DFT results

Q: What does r2SCAN meta-GGA give for Ni substituting for Zn (NiZn) in Zn$_2$SiO$_4$-II (1/8 substitution)?
A: The net μ$_{spin}$ per cell is 2 μ_B and the maximum spin magnetic moment on a single atom is 1.670 μ_B.

Task: estimate the mBEEF result for CsCaInBr6 (P312) (remark: doubtful: it includes the strain energy of another functional's geometry).
Answer: E$_{form}$ -1.75 eV per atom

Q: What does DFT (PBEsol) give for In substituting for Ir (InIr) in hexagonal La$_2$RuIr$_3$ (P6$_3$/mmc) (doped with 5.56% indium)?
A: The average DOS within approximately ±0.4 eV of the Fermi level is 0.704 states/eV per atom.

Task: estimate the DFT (PBEsol) result for As substituting for Te (AsTe) in tetragonal ordered KNaSe$_{0.5}$Te$_{0.5}$ (P4mm) (1/8 substitution).
Answer: net μ$_{spin}$ per cell 1 μ_B and maximum spin magnetic moment on a single atom 0.508 μ_B

Task: estimate the optB86b-vdW result for tetragonal WPt$_4$(110) surface (I4/m) (4.4 Å thin film).
Answer: calculated bandgap energy 0.00 eV

Q: What does HSE06 hybrid DFT give for orthorhombic Ca$_5$Mg$_3$C$_{16}$ (Fmmm)?
A: The E$_{form}$ is 0.15 eV per atom.

Task: estimate the BEEF-vdW result for a thin (0001)-oriented layer of Mg$_4$PdZn$_2$ (approximately 7 Å thick, indexed in the ordered unit cell, with Cd on the outermost Mg sites).
Answer: average DOS within approximately ±0.2 eV of the Fermi level 0.426 states/eV per atom

Task: estimate the r2SCAN meta-GGA result for the (100) surface of TiMn2Ga5 (I4/mmm) (7.6 Å film).
Answer: net spin moment 0.93 μB per atom